Computed values

α-cristobalite SiO₂(101) surface with 4.9 single silanol groups per nm², band of the O-H stretch of weakly hydrogen-bonded OH bonded to In and Si (one mode per cell) at the reacting site before the step In-O-H* + HfCl4 → In-O-HfCl3* + HCl (earlier: InMe3 binds at O-H and loses Me as CH4, then H2O replaces the grafted group's Me with OH, releasing CH4 (twice)), A_cell = 1.6 nm² by rev-vdW-DF2 (remark: not checked against measurements) → IR intensity per cell from the dynamic dipole normal to the surface 5.0 km/mol